Compound & System & Theory & Remark & Transition-state energy referenced to the vapor-phase reactant [eV] \\
\hline
elementary step Zn(C$_{2}$H$_{5}$)$_{2}$* → Zn(C$_{2}$H$_{5}$)* + C$_{2}$H$_{5}$* on the Ir(111) surface precovered by acetylacetonate (3.1 per nm²) & 1.61 nm² cell, acac: acetylacetonate & optB88-vdW//rev-vdW-DF2 & the same calculation in rev-vdW-DF2 missed its lab check on clean surfaces' barriers; the layer has a lower arrangement that the search missed; the layer rearranges into a higher form than its reference, and a lower one may exist; the search may have missed a lower arrangement of the layer; getting through the layer probably has a higher barrier & 0.00 \\
the reaction HCOOH* → HCO* + OH* on Mo(110) precovered with 10.7 O per nm² & 1.12 nm² cell & r²SCAN+rVV10//rev-vdW-DF2 & the same calculation in rev-vdW-DF2 missed its lab check on clean surfaces' barriers; the layer has a lower arrangement that the search missed; the barrier may be far too high, as the path may not begin at the reactant's lowest pose; counts from the reactant's rearranged layer; the top may be too high, as its layer is in a higher form than the reactant's; any barrier to entering the layer is left out & -0.87 \\
the reaction Ru(C6H6)(chd)* → Ru(cyclo[CH2CHCHCHCHCH])(C6H6)* + H* on Ru(10-15) precovered with 1.2 chd per nm² & 1.69 nm² cell, chd: 1,3-cyclohexadiene & r²SCAN+rVV10//rev-vdW-DF2 & the same calculation in rev-vdW-DF2 missed its lab check on clean surfaces' barriers; DFT didn't follow the whole path & -3.35 \\